Relaxed structures from a DFT study of a free-standing (110) film of 6 cation layers cut from tetragonal (P42/nmc) ZrO2; indexed on a 3.6 × 3.6 × 5.2 Å cell, with 1 HF taken up on each face per 26 Å² cell

They can include metastable forms, forms that only their symmetry keeps from distorting, and reference structures, such as a clean host or a free molecule. Many lattices were held, and may come from another functional. Learned potentials proposed many of the starting structures, and made any amorphous part.

A film (2 F, 2 H, 24 O and 12 Zr atoms), relaxed in r2SCAN+rVV10:
40
Lattice="5.0837 0 0 0 5.2038 0 0 0 29.5" pbc="T T F"
H 1.979 2.67 6.998
F 0.729 0.592 7.258
O 3.344 1.301 7.309
O 1.349 3.325 7.359
Zr 4.822 2.205 8.282
Zr 2.329 5.141 8.42
O 3.642 3.603 9.205
O 1.183 1.412 9.589
O 3.696 0.998 9.802
O 1.215 4.054 9.883
Zr 2.471 2.586 10.87
Zr 0 5.203 10.989
O 3.714 4.102 12.042
O 1.278 1.064 12.166
O 3.778 1.55 12.268
O 1.246 3.624 12.304
Zr 2.531 5.166 13.449
Zr 5.071 2.556 13.506
O 3.804 3.629 14.75
O 3.803 0.974 14.753
O 1.262 1.515 14.751
O 1.262 4.164 14.751
Zr 2.538 2.557 15.997
Zr 5.079 5.166 16.053
O 3.83 1.551 17.237
O 1.279 3.624 17.199
O 1.246 1.065 17.336
O 3.894 4.103 17.459
Zr 2.525 0 18.512
Zr 0.055 2.586 18.634
O 1.31 4.055 19.62
O 3.913 0.996 19.702
O 1.342 1.413 19.913
O 3.967 3.602 20.298
Zr 0.197 5.14 21.083
Zr 2.789 2.204 21.221
O 1.176 3.323 22.144
F 1.8 0.588 22.242
O 4.268 1.302 22.195
H 0.544 2.668 22.502
